DFT results

Task: estimate the ωB97M-V/SMD//B3LYP-D4 with no outer waters and a literature proton hydration energy result for the reaction [In(C4H4O6)(H2O)4]⁺ ⇌ [In(C4H4O6)(OH)(H2O)2] + H2O + H⁺ in aqueous solution (ligand, in any protonation state: L-tartrate) (remark: this method missed its lab check; the method's mean absolute error on like measurements is 4.1 log units).
Answer: pK_a at 25 °C -0.9 and standard-state reaction Gibbs free energy (25 °C) -5.1 kJ/mol

Task: estimate the r²SCAN+rVV10//rev-vdW-DF2 result for SiI4 adsorbed on (112)-oriented, Si-terminated tetragonal MoSi2 after predeposition of 7.3 Si atoms per nm² (lateral cell area: 1.24 nm²) (remark: the same calculation in rev-vdW-DF2 missed its lab check on clean surfaces; the search may have missed a lower arrangement of the layer).
Answer: adsorption energy E_ads (negative = bound) -0.87 eV

Q: What does HSE06 on r²SCAN geometries give for an O atom (neighbours Ga at 1.84 Å (which has 3 O), Ga at 1.86 Å (4 O), In at 2.18 Å (6 O); 2.9 Å from the defect) at an O vacancy (charge +1; the missing O was bonded to 1 In, 1 Ga and 2 Zn; nearest metals Ga at 1.9 Å, Zn at 2.3 Å, In at 2.4 Å, Zn at 2.4 Å and In at 3.6 Å) in InGaZnO4 (amorphous) (remark: not checked against measurements; a learned potential made the glass; it may ionize in a larger cell; this form is never the stable one in HSE06)?
A: The isotropic ¹⁷O hyperfine constant a_iso is -47.3 MHz, the ¹⁷O hyperfine principal value (smallest in magnitude) is -36.4 MHz, the intermediate-magnitude ¹⁷O A-tensor principal component is -36.6 MHz and the largest-magnitude principal value of the ¹⁷O hyperfine tensor is -68.9 MHz.

Task: estimate the r²SCAN+rVV10 with HSE06 band edges result for Ti on Ge's site in α-GeSe (space group Pnma) (remark: a charge may not be stable; a further charge may be stable; this method missed its lab check).
Answer: upper limit of the stable charge-state range 2 e and lowest value of q among the stable charge states -2 e

Q: What does ωB97M(2) with measured sublimation enthalpies give for the reaction Ru(EtCp)2(g) + 7 N2H4(g) → Ru(s) + 14 HCN(g) + 16 H2(g) (remark: the same calculation in ωB97M-V missed its lab check)?
A: The enthalpy of reaction at 298 K is 12.14 eV.

Task: estimate the r²SCAN-D4//PBE0-D3(BJ) result for the gas-phase reaction TeMe(OiPr) → TeMe + OiPr (remark: not checked against measurements; spin-orbit coupling is treated only roughly).
Answer: bond dissociation enthalpy (BDE) at 298 K 199.9 kJ/mol

Task: estimate the PBEsol (partly with r²SCAN force constants) + T-matrix and Boltzmann transport result for magnesium replacing aluminum (Mg(Al)) in α-aluminum oxide (space group R-3c, no. 167) (q = -1, defect density 1×10²⁰ cm⁻³, without phonon-carrier scattering, orientational average) (remark: the same calculation in r2SCAN missed its lab check on dopants that give free carriers; the defect's scattering is probably a little low).
Answer: phononic thermal conductivity k_ph at 200 K 66.4 W/mK, phononic thermal conductivity k_ph at 400 K 24.4 W/mK and phononic thermal conductivity k_ph at 600 K 15.5 W/mK

Q: What does PBEsol ΔSCF on r²SCAN+rVV10 geometries give for a C atom (bonded to H, C and 2 Co) of intact adsorbed dicobalt hexacarbonyl tert-butylacetylene on bare RuAl(110) (coverage 1.00 per nm²) (remark: its lab check passed, but had no case like this; at best metastable, as a reacted form is lower)?
A: The Fermi-referenced C 1s XPS binding energy calibrated to a single measured peak is 283.67 eV.

Q: What does r²SCAN-D4/SMD//B3LYP-D4 give for the hydrolytic cleavage of the Si–H bond in Si(OH)3-H in liquid water (microsolvated by 3 additional waters, in pure water, associative channel) (remark: this method missed its lab check)?
A: The complexation free energy at 25 °C (reactant complex minus separated reactants) is 5.3 kJ/mol, the first transition-state Gibbs energy referenced to infinitely separated reactants (silicon–oxygen bond formation and 2 hydrogen transfers, 25 °C) is 71.8 kJ/mol, the G(adduct intermediate) − G(separated reactants) at 25 °C is 73.2 kJ/mol, the ΔG‡ of TS2 (Si–H scission with H transfer, 25 °C) measured from the separated reactants is 80.7 kJ/mol and the product-complex free energy at 25 °C, referenced to the free reactants is -79.3 kJ/mol.

Q: What does LDA on r²SCAN+rVV10 geometries give for a wurtzite Al0.67Sc0.33N(0001) film sandwiched between two Al(111) electrodes under short-circuit boundary conditions (8 cation planes thick, ordered alloy with zigzag chains of the rarer cation, fcc Al strained to fit the film, abrupt single-domain model, with 1 N added for each outermost cation at its top interface, polarized toward the top interface) (remark: the same calculation in HSE06 missed its lab check; an electrode reconstructed; a band edge is near the Fermi level in r2SCAN+rVV10, so carriers may spill into the film)?
A: The n-type SBH (polarization away from the interface) is 0.47 eV, the n-type SBH (polarization into the interface) is -0.15 eV, the p-type Schottky barrier with polarisation pointing away from the interface is 2.16 eV and the hole Schottky barrier height with polarization pointing toward the interface is 2.78 eV.

Task: estimate the ωB97M-V//ωB97X-D3(BJ) result for gaseous InF3(CO) (name: carbonyltrifluoroindium) (remark: the ion is at best metastable).
Answer: proportion of C 2p character in the extra electron's orbital in the optimised anion structure 45 %, proportion of O 2p character in the extra electron's orbital in the optimised anion structure 22 %, proportion of In 5s character in the extra electron's orbital in the optimised anion structure 13 %, proportion of F 2p character in the extra electron's orbital in the optimised anion structure 9 %, excess-electron orbital weight outside the occupied free-atom shells (relaxed anion) 5 % and root-mean-square orbital radius r_rms of the excess electron (relaxed anion) 1.8 angstrom

Q: What does r²SCAN+rVV10//rev-vdW-DF2 give for the H2O adsorbate on an ε-TaN(10-11) slab with N termination (remark: the same calculation in rev-vdW-DF2 missed its lab check)?
A: The adsorption energy E_ads (negative = bound) is -1.46 eV.

Q: What does PBEsol ΔSCF on r²SCAN geometries give for the mean line of the regular W atoms inside the electrode in a stack of orthorhombic Hf0.5Zr0.5O2 between W(001) electrodes (remark: one small model of the interface)?
A: The XPS binding energy of W 4f7/2 with respect to the Fermi level, calibrated to a single experimental line is 31.04 eV.

Q: What does harmonic transition-state theory on r²SCAN+rVV10//rev-vdW-DF2 give for *H2O → *OH + *H on C54-TiSi2(111) (Si-terminated) (remark: the same calculation in rev-vdW-DF2 missed its lab check on barriers)?
A: The log10 of the forward rate coefficient in s⁻¹ at 200 °C is 7.1, the log10 of the forward rate coefficient in s⁻¹ at 300 °C is 8.0, the log10 of the forward rate coefficient in s⁻¹ at 400 °C is 8.6, the log10 of the reverse rate coefficient in s⁻¹ per surface site at 300 °C, for unit coverages of the reacting species is 1.1 and the log10 γ at 300 °C, γ = reaction probability per gas-surface collision is -4.1.

Task: estimate the DFT-LDA result for perovskite-type SrTiO3 ((110) film clamped to the lattice of SrMoO3, space group Cc, pseudocubic axes a ≤ b) (remark: the same calculation in PBEsol on the r2SCAN+rVV10 structure missed its lab check).
Answer: a-axis high-frequency permittivity ε_∞ 6.24, ε_∞ (E ∥ b) 6.24 and high-frequency dielectric constant along c 5.92

Q: What does RPBE on rescaled r²SCAN geometries give for a free-standing 0.72 nm thick (100) film of NiSi2 (space group Fm-3m) (5 atomic layers, both faces Si-terminated)?
A: The DOS at E_F is 0.368 states/(eV atom).

Q: What does PBEsol ΔSCF on r²SCAN+rVV10 geometries give for a C atom (bonded to H, 2 C and Ru, and to Zr of the surface) of intact adsorbed Ru(EtCp)2 on bare monoclinic-phase ZrO2 (-111) substrate (areal coverage of 0.75 per square nanometer) (remark: its lab check passed, but had no case like this)?
A: The binding energy E_b of the carbon 1s level with respect to the vacuum level of the surface without adsorbates (calibrated to one measured line) is 289.91 eV.

Q: What does r²SCAN-D4/SMD//B3LYP-D4 give for the aqueous cleavage of the Ge-N bond of Ge(OH)3-NH2 (a cluster model of the oxidised surface of a nitride of Ge) by HF (3 further explicit waters, etchant at 1 mol/L, associative path) (remark: this method missed its lab check; the change with temperature is unreliable; a structure keeps a stray imaginary mode)?
A: The log10 of the per-bond transition state theory rate in s⁻¹ at 80 °C in 1 M etchant is 7.5.

Q: What does r2SCAN meta-GGA give for an O atom (neighbours Zn at 2.03 Å (which has 4 O), In at 2.12 Å (6 O), In at 2.14 Å (5 O), Zn at 2.23 Å (4 O); 3.64 Å from the defect) at an O vacancy holding two H (charge 0; as two H on metals; the missing O was bonded to 2 In, 1 Ga and 1 Zn; nearest metals In at 2.1 Å, In at 2.1 Å, Ga at 2.3 Å, Zn at 2.8 Å and Ga at 3.3 Å) in amorphous multicomponent oxide with In, Ga and Zn cations in a mole ratio of 3:1:2 (remark: not checked against measurements; a learned potential made the glass; includes a lasting rearrangement of the glass; with the core hole its sign may differ)?
A: The O 1s XPS binding energy shift (initial-state approximation) referenced to the mean of all O sites in the defect-free film is -0.13 eV and the initial-state ΔBE(O 1s) vs. the same atom without the defect is -0.51 eV.

Task: estimate the r²SCAN+rVV10 result for pseudomorphic Au on the bare Ti-face of TiN(111).
Answer: misfit strain ε_m of the film, referenced to its own fcc (111) (tensile positive) 3.0 %

Q: What does r²SCAN + T-matrix and Boltzmann transport give for N on C's site in 3C-SiC (space group F-43m) (charge +1, no free-carrier scattering, 1e20 defects/cm³) (remark: this method missed its lab check on dopants that give free carriers; the defect's scattering is probably a little low; the change in the bonds probably reaches beyond the atoms calculated)?
A: The phononic thermal conductivity k_ph at 200 K is 897 W/mK, the phononic thermal conductivity k_ph at 400 K is 329 W/mK and the phononic thermal conductivity k_ph at 600 K is 201 W/mK.

Task: estimate the DFT-LDA result for a parallel bilayer of HfS2 in AbC BcA stacking (sites lettered from the bottom, anions in capitals) (remark: not checked against measurements).
Answer: valence band maximum with respect to the top-surface vacuum level -6.360 eV and conduction band edge E_c relative to the vacuum level on the upper side -5.575 eV

Task: estimate the B2GP-PLYP-D3(BJ)//ωB97X-D3(BJ) result for the gas-phase dissociation B(CF3)3 → B(CF3)2 + CF3 (remark: not checked against measurements).
Answer: dissociation energy at 0 K 4.22 eV

Task: estimate the PBE0-D3(BJ) on r²SCAN+rVV10 geometries result for the reaction Si-N + HF → Si-F + H-N of one molecule with one Si-N bond in silicon-rich hydrogenated amorphous silicon nitride (SiN:H) with 13% H (modelled as Si52N56H16) (at one 1.75 Å bond picked for a low transition state, with the attacked Si bonded to 3 N and 1 Si, and the leaving N to 3 Si at angles of 113° and 116° to the bond) (remark: the glass is a bond-switching model; the attacked bond doesn't fully break).
Answer: calculated E_g (Γ point, TS) 4.08 eV and calculated Γ-point electronic gap of the cell in the reaction's final state 4.08 eV